gaseous ZrF4(NHMe2), name: (dimethylamine)tetrafluorozirconium
functional: binary-encounter-Bethe (BEB) theory on G0W0 levels//ωB97X-D3(BJ)
remark: not checked against measurements
total electron-impact ionization cross section at 12 eV: 0.0297 Å²
total electron-impact ionization cross section at 15 eV: 0.455 Å²
total electron-impact ionization cross section at 20 eV: 3.46 Å²
total electron-impact ionization cross section at 30 eV: 8.62 Å²
total electron-impact ionization cross section at 50 eV: 13.9 Å²
total electron-impact ionization cross section at 70 eV: 15.8 Å²

rutile titanium(IV) oxide, Rh_{Ti}, total magnetic moment 1 μB for q = 0 and 0 μB for q = -1
functional: DD-r²SCAN
remark: depends on the cell's size
mass-weighted displacement ΔQ between the charge states (0/-1): 1.60 amu^½ Å
largest displacement of an atom between the charge states (0/-1): 0.06 Å

zinc-blende gallium monoarsenide in F4̄3m, Os_{Ga}, charge 0, spin 1/2, about C3v symmetry, nucleus: As with 1 Os at 2.40 Å and 3 Ga at 2.46 Å, 2.4 Å from the atom with the most spin
functional: PBEsol on HSE06 geometries
remark: sensitive to the k-mesh
quadrupole coupling eQVzz/h of ⁷⁵As: -48.2 MHz
net spin on the atom (in its Voronoi cell): 0.081 electrons

gaseous SiF3(Me-amd), name: (N,N'-dimethylacetamidinato)trifluorosilane
functional: G0W0@ωB97X-D3(BJ)//ωB97X-D3(BJ)
remark: not checked against measurements
binding energy of occupied level 21 (counted from the highest, with levels of like energy grouped): 22.0 eV
binding energy of occupied level 22 (counted from the highest, with levels of like energy grouped): 24.1 eV
binding energy of occupied level 23 (counted from the highest, with levels of like energy grouped): 24.9 eV
binding energy of occupied level 24 (counted from the highest, with levels of like energy grouped): 27.6 eV
binding energy of occupied level 25 (counted from the highest, with levels of like energy grouped): 30.7 eV
binding energy of occupied level 26 (counted from the highest, with levels of like energy grouped): 36.0 eV